Q: What does r²SCAN give for platinum silicide [Cmcm]?
A: The platinum electric field gradient (V_zz) is 45.2 ×10²¹ V/m² and the EFG asymmetry parameter η at the Pt site is 0.16.

Q: What does r²SCAN give for cadmium hexacyanoosmate(II) [P-31m]?
A: The osmium electric field gradient (V_zz) is -7.23 ×10²¹ V/m², the EFG asymmetry parameter η at the Os site is 0.00, the unsigned quadrupole coupling constant (QCC) of Os is 150 MHz and the Os NQR frequency ν_NQR (highest line) is 75.1 MHz.

Task: estimate the r²SCAN result for Au2Pd8Y [C2/m].
Answer: gold electric field gradient (V_zz) -1.09 ×10²¹ V/m², EFG asymmetry parameter η at the Au site 0.58, unsigned quadrupole coupling constant (QCC) of Au 14.5 MHz and Au NQR frequency ν_NQR (highest line) 7.63 MHz

Q: What does r2SCAN+U+rVV10 give for Cl2I2NiTl2 [Fmmm]?
A: The thallium electric field gradient (V_zz) is 4.39 ×10²¹ V/m², the EFG asymmetry parameter η at the Tl site is 0.23, the nickel electric field gradient (V_zz) is 20.6 ×10²¹ V/m², the EFG asymmetry parameter η at the Ni site is 0.33, the unsigned quadrupole coupling constant (QCC) of Ni is 80.6 MHz and the Ni NQR frequency ν_NQR (highest line) is 41.0 MHz.

Task: estimate the r²SCAN result for BiInIrO6 [P-31c].
Answer: iridium electric field gradient (V_zz) 4.96 ×10²¹ V/m², EFG asymmetry parameter η at the Ir site 0.32, unsigned quadrupole coupling constant (QCC) of Ir 97.9 MHz and Ir NQR frequency ν_NQR (highest line) 49.8 MHz

Q: What does r²SCAN give for Au2NSr4 [I4/mmm]?
A: The gold electric field gradient (V_zz) is 8.73 ×10²¹ V/m², the EFG asymmetry parameter η at the Au site is 0.00, the unsigned quadrupole coupling constant (QCC) of Au is 116 MHz and the Au NQR frequency ν_NQR (highest line) is 57.8 MHz.

Q: What does r²SCAN give for AlIr4 [I4/m]?
A: The iridium electric field gradient (V_zz) is 7.41 ×10²¹ V/m², the EFG asymmetry parameter η at the Ir site is 0.66, the unsigned quadrupole coupling constant (QCC) of Ir is 146 MHz and the Ir NQR frequency ν_NQR (highest line) is 78.3 MHz.

Task: estimate the r²SCAN result for AuSiYb [Imm2].
Answer: gold electric field gradient (V_zz) 35.9 ×10²¹ V/m², EFG asymmetry parameter η at the Au site 0.12, unsigned quadrupole coupling constant (QCC) of Au 475 MHz and Au NQR frequency ν_NQR (highest line) 238 MHz

Q: What does r²SCAN give for NiPdAu [P4/nmm]?
A: The gold electric field gradient (V_zz) is 2.63 ×10²¹ V/m², the EFG asymmetry parameter η at the Au site is 0.00, the unsigned quadrupole coupling constant (QCC) of Au is 34.8 MHz and the Au NQR frequency ν_NQR (highest line) is 17.4 MHz.

Q: What does r²SCAN give for AuBaCa2 [Cmcm]?
A: The barium electric field gradient (V_zz) is -8.65 ×10²¹ V/m², the EFG asymmetry parameter η at the Ba site is 0.27, the unsigned quadrupole coupling constant (QCC) of Ba is 49.3 MHz, the Ba NQR frequency ν_NQR (highest line) is 25.0 MHz, the calcium electric field gradient (V_zz) is -0.43 ×10²¹ V/m² and the EFG asymmetry parameter η at the Ca site is 0.65.

Task: estimate the r²SCAN result for AuCu5 [Cmmm].
Answer: gold electric field gradient (V_zz) -0.59 ×10²¹ V/m², EFG asymmetry parameter η at the Au site 0.53, unsigned quadrupole coupling constant (QCC) of Au 7.80 MHz and Au NQR frequency ν_NQR (highest line) 4.08 MHz

Q: What does r²SCAN give for Hf2Pt2Y [I4/mmm]?
A: The platinum electric field gradient (V_zz) is -10.5 ×10²¹ V/m² and the EFG asymmetry parameter η at the Pt site is 0.00.

Task: estimate the r²SCAN result for Hf6Fe5Ir [Cmmm].
Answer: iridium electric field gradient (V_zz) -7.24 ×10²¹ V/m², EFG asymmetry parameter η at the Ir site 0.25, unsigned quadrupole coupling constant (QCC) of Ir 143 MHz and Ir NQR frequency ν_NQR (highest line) 72.2 MHz

Task: estimate the r²SCAN result for AgCa5Pt2 [I4/mcm].
Answer: platinum electric field gradient (V_zz) -16.7 ×10²¹ V/m² and EFG asymmetry parameter η at the Pt site 0.01

Task: estimate the r²SCAN result for SrPt2Cu3 [P6/mmm].
Answer: platinum electric field gradient (V_zz) -13.3 ×10²¹ V/m² and EFG asymmetry parameter η at the Pt site 0.00

Task: estimate the r²SCAN result for Au2Sc5 [Ibam].
Answer: gold electric field gradient (V_zz) 15.5 ×10²¹ V/m², EFG asymmetry parameter η at the Au site 0.62, unsigned quadrupole coupling constant (QCC) of Au 205 MHz and Au NQR frequency ν_NQR (highest line) 109 MHz

Task: estimate the r²SCAN result for Mg2Ir3Ge [R-3m].
Answer: iridium electric field gradient (V_zz) -26.2 ×10²¹ V/m² and EFG asymmetry parameter η at the Ir site 0.07

Task: estimate the r2SCAN+rVV10 result for C6H10HgO2 [P21/c].
Answer: mercury electric field gradient (V_zz) -90.6 ×10²¹ V/m², EFG asymmetry parameter η at the Hg site 0.13, unsigned quadrupole coupling constant (QCC) of Hg 848 MHz and Hg NQR frequency ν_NQR (highest line) 425 MHz

Q: What does r²SCAN give for Al2AuFe [P4/mmm]?
A: The gold electric field gradient (V_zz) is -10.9 ×10²¹ V/m², the EFG asymmetry parameter η at the Au site is 0.00, the unsigned quadrupole coupling constant (QCC) of Au is 144 MHz and the Au NQR frequency ν_NQR (highest line) is 72.2 MHz.

Q: What does r2SCAN+rVV10 give for AuFr2O2 [I4/mmm]?
A: The gold electric field gradient (V_zz) is -61.9 ×10²¹ V/m², the EFG asymmetry parameter η at the Au site is 0.51, the unsigned quadrupole coupling constant (QCC) of Au is 819 MHz and the Au NQR frequency ν_NQR (highest line) is 427 MHz.

Task: estimate the r²SCAN result for LaCu2F8 [C2].
Answer: lanthanum electric field gradient (V_zz) -8.18 ×10²¹ V/m², EFG asymmetry parameter η at the La site 0.54, unsigned quadrupole coupling constant (QCC) of La 40.7 MHz, La NQR frequency ν_NQR (highest line) 8.46 MHz, copper electric field gradient (V_zz) 7.65 ×10²¹ V/m² and EFG asymmetry parameter η at the Cu site 0.13

Q: What does r²SCAN give for HfPt3Si4Y2 [P-4m2]?
A: The hafnium electric field gradient (V_zz) is 1.38 ×10²¹ V/m², the unsigned quadrupole coupling constant (QCC) of Hf is 113 MHz and the Hf NQR frequency ν_NQR (highest line) is 24.1 MHz.

Q: What does r²SCAN give for Li2O7Os2Sr [I4/mmm]?
A: The osmium electric field gradient (V_zz) is -7.03 ×10²¹ V/m², the EFG asymmetry parameter η at the Os site is 0.00, the unsigned quadrupole coupling constant (QCC) of Os is 146 MHz and the Os NQR frequency ν_NQR (highest line) is 73.1 MHz.

Q: What does r²SCAN give for Ti2Pd6Au [C2/m]?
A: The gold electric field gradient (V_zz) is -22.2 ×10²¹ V/m² and the EFG asymmetry parameter η at the Au site is 0.32.

Q: What does r²SCAN give for AuSiTi [Pnma]?
A: The gold electric field gradient (V_zz) is -8.90 ×10²¹ V/m² and the EFG asymmetry parameter η at the Au site is 0.87.

Q: What does r²SCAN give for GeIrLu [Pnma]?
A: The iridium electric field gradient (V_zz) is -14.2 ×10²¹ V/m² and the EFG asymmetry parameter η at the Ir site is 0.91.

Task: estimate the r²SCAN result for La8AuZn2 [C2/m].
Answer: gold electric field gradient (V_zz) -5.84 ×10²¹ V/m², EFG asymmetry parameter η at the Au site 0.16, unsigned quadrupole coupling constant (QCC) of Au 77.3 MHz and Au NQR frequency ν_NQR (highest line) 38.8 MHz

Task: estimate the r²SCAN result for LaAuAl [P-6m2].
Answer: gold electric field gradient (V_zz) 55.2 ×10²¹ V/m², EFG asymmetry parameter η at the Au site 0.00, unsigned quadrupole coupling constant (QCC) of Au 730 MHz and Au NQR frequency ν_NQR (highest line) 365 MHz

Task: estimate the r²SCAN result for Ge2Ni2PdPt [P4mm].
Answer: platinum electric field gradient (V_zz) -13.0 ×10²¹ V/m² and EFG asymmetry parameter η at the Pt site 0.00

Q: What does r²SCAN give for MnNiIr2 [P4/mmm]?
A: The manganese electric field gradient (V_zz) is -0.97 ×10²¹ V/m², the unsigned quadrupole coupling constant (QCC) of Mn is 7.74 MHz and the Mn NQR frequency ν_NQR (highest line) is 2.32 MHz.

Q: What does r²SCAN give for BaCa2Ga [P4/mmm]?
A: The gallium electric field gradient (V_zz) is -2.87 ×10²¹ V/m², the unsigned quadrupole coupling constant (QCC) of Ga is 11.8 MHz and the Ga NQR frequency ν_NQR (highest line) is 5.92 MHz.

Task: estimate the r²SCAN result for Ni2Rh3Ir2 [P-1].
Answer: iridium electric field gradient (V_zz) 3.08 ×10²¹ V/m² and EFG asymmetry parameter η at the Ir site 0.17